{"compound": "MgZnSiO4", "space_group": "Pmc21", "system": "neutral Mg vacancy, 28-atom cell", "method": "EV93", "M_tot per cell [Bohr magnetons]": 1.916, "maximum spin magnetic moment on a single atom [Bohr magnetons]": 0.209}
{"compound": "triclinic BrCl3Sb", "space_group": "P1", "system": "neutral bromine monovacancy (site 1 of 2), supercell of 30 atoms", "method": "r2SCAN+D3(BJ)", "M_tot per cell [Bohr magnetons]": 1, "maximum spin magnetic moment on a single atom [Bohr magnetons]": 0.198}
{"compound": "rhombohedral platinum nickel oxide PtNi3O6", "space_group": "R3", "system": "gold-for-nickel substitution (site 3 of 3), 1-in-12 replacement", "method": "AK13", "M_tot per cell [Bohr magnetons]": 0.997, "maximum spin magnetic moment on a single atom [Bohr magnetons]": 1.605}
{"compound": "KNa2ScBr6", "space_group": "R3", "system": "Zr substituting for Sc, 1 in 4", "method": "MS0", "M_tot per cell [Bohr magnetons]": 0.999, "maximum spin magnetic moment on a single atom [Bohr magnetons]": 0.738}
{"compound": "BaTiAs2O8", "space_group": "P-3", "system": "N substituting for O (4-fold site), 1 in 24", "method": "r2SCAN+rVV10", "M_tot per cell [Bohr magnetons]": 1, "maximum spin magnetic moment on a single atom [Bohr magnetons]": 0.644}
{"compound": "NaPb2O6I", "space_group": "P21/c", "system": "N substituting for O (site 3 of 3), 1 in 24", "method": "r2SCAN+rVV10", "M_tot per cell [Bohr magnetons]": 1, "maximum spin magnetic moment on a single atom [Bohr magnetons]": 0.680}
{"compound": "tetragonal cesium lithium manganese telluride CsLiMnTe2", "space_group": "I-4m2", "system": "neutral manganese monovacancy, supercell of 45 atoms", "method": "DFT (r2SCAN)", "remark": "not the ground state", "M_tot per cell [Bohr magnetons]": 38, "maximum spin magnetic moment on a single atom [Bohr magnetons]": 4.519}
{"compound": "tetragonal actinium zinc vanadium nitride AcZn2VN4", "space_group": "I-42m", "system": "neutral nitrogen monovacancy, supercell of 32 atoms", "method": "DFT-PBEsol", "remark": "doubtful", "M_tot per cell [Bohr magnetons]": 0.402, "maximum spin magnetic moment on a single atom [Bohr magnetons]": 0.067}
{"compound": "orthorhombic strontium titanium oxide SrTiO3", "space_group": "Imma", "system": "nitrogen-for-oxygen substitution (5-fold site), with 16.7% nitrogen", "method": "PBEsol+U", "M_tot per cell [Bohr magnetons]": 0.997, "maximum spin magnetic moment on a single atom [Bohr magnetons]": 0.490}
{"compound": "P2S5", "space_group": "C2/c", "system": "Ge substituting for P, 1 in 8", "method": "vdW-DF2", "M_tot per cell [Bohr magnetons]": 1.002, "maximum spin magnetic moment on a single atom [Bohr magnetons]": 0.332}
{"compound": "rhombohedral lutetium oxide Lu2O3", "space_group": "R-3c", "system": "nitrogen-for-oxygen substitution, 1-in-18 replacement", "method": "DFT-PBEsol", "M_tot per cell [Bohr magnetons]": 1, "maximum spin magnetic moment on a single atom [Bohr magnetons]": 0.619}
{"compound": "tetragonal intermetallic FeIr3", "space_group": "P4/mmm", "system": "lead-for-iridium substitution (site 2 of 2), 1-in-24 replacement", "method": "hybrid DFT (HSE06)", "remark": "doubtful", "M_tot per cell [Bohr magnetons]": 1.446}
{"compound": "monoclinic magnesium gallium tin nitride MgGa2SnN4", "space_group": "Pm", "system": "neutral magnesium-on-tin antisite, supercell of 32 atoms", "method": "revTPSS", "remark": "doubtful: the moment doesn't fit the electron count, so bands are partly filled on this k-mesh", "M_tot per cell [Bohr magnetons]": 1.861, "maximum spin magnetic moment on a single atom [Bohr magnetons]": 0.509}
{"compound": "tetragonal cesium sodium iron chloride Cs2NaFeCl6", "space_group": "I4/mmm", "system": "sulfur-for-chlorine substitution, 1-in-18 replacement", "method": "DFT-PBEsol", "M_tot per cell [Bohr magnetons]": 14, "maximum spin magnetic moment on a single atom [Bohr magnetons]": 3.893}
{"compound": "chalcopyrite GeMgP2", "system": "vanadium-for-magnesium substitution, 1-in-8 replacement", "method": "PBEsol+SOC", "M_tot per cell [Bohr magnetons]": 2.999, "maximum spin magnetic moment on a single atom [Bohr magnetons]": 2.182, "maximum absolute local orbital moment [Bohr magnetons]": 0.050}
{"compound": "La2PbSnO6", "space_group": "R3", "system": "P substituting for O (3-fold site), 1 in 24", "method": "DFT (r2SCAN)", "M_tot per cell [Bohr magnetons]": 1, "maximum spin magnetic moment on a single atom [Bohr magnetons]": 0.359}